Calculated properties

[HSE06 on r2SCAN+rVV10 geometries] freestanding Hf0.5Zr0.5O2 membrane with (100) faces and 6 cation layers, derived from the antipolar orthorhombic Pbca polymorph, indexed on a 10.0 × 5.2 × 5.1 Å cell, Hf and Zr in alternate planes, with 2 HCl taken up on each face per 27 Å² cell (remark: not checked against measurements): surface energy (mean of both faces, relative to the crystal and free HCl at 0 K) = -0.14 J/m², energy relative to the bulk monoclinic (P21/c) phase and free HCl at 0 K = 15.7 meV per cation, energy of the crystal that it was cut from relative to the bulk monoclinic (P21/c) phase = 55.4 meV per cation
[one-shot HSE06 on r2SCAN+rVV10 orbitals and geometries] freestanding ZrO2 membrane with (001) faces and 6 cation layers, derived from the antipolar orthorhombic Pbca polymorph, indexed on a 10.1 × 5.3 × 5.1 Å cell, at +1.5% biaxial strain, bare (remark: not checked against measurements; it may have no barrier to the lower form; only metastable): surface energy (mean of both faces, relative to the equally strained crystal) = 1.53 J/m², energy relative to the bulk monoclinic (P21/c) phase without strain = 517.0 meV per cation
[r2SCAN+rVV10] polar o-phase (Pca21) HfO2 (100) film with 6 layers of metal ions and vacuum on both sides, polar axis c, bare (remark: not checked against measurements; it may have no barrier to the lower form; only metastable): surface energy (mean of both faces) = 1.99 J/m², energy relative to the bulk monoclinic (P21/c) phase = 566.9 meV per cation, energy above the lowest structure found for this film = 16 meV per cation, magnitude of the difference between its faces' vacuum levels = 0.00 eV